First-principles data

## CaSnTe$_{2}$ [C2/c, no. 15], gap: HSE06, wavelength: 1064, thickness: 500
r²SCAN with spin-orbit coupling, by independent particles and with the shift to HSE06's gap results
spread of the onset of absorption between polarisations with spin-orbit coupling: 0.00 eV
absorption coefficient at 1064 nm with spin-orbit coupling: 0 per μm
limiting solar efficiency of a film 500 nm thick with spin-orbit coupling: 28.0 %
electronic permittivity by independent particles with spin-orbit coupling: 13.33

## ScAlTeO6 [P42nm], gap: HSE06, wavelength: 589, thickness: 500
r²SCAN with spin-orbit coupling, by independent particles and with the shift to HSE06's gap results
spread of the onset of absorption between polarisations with spin-orbit coupling: 0.35 eV
absorption coefficient at 589 nm with spin-orbit coupling: 0 per μm
limiting solar efficiency of a film 500 nm thick with spin-orbit coupling: 0.0 %
electronic permittivity by independent particles with spin-orbit coupling: 3.66
Abbe number with spin-orbit coupling: 43.3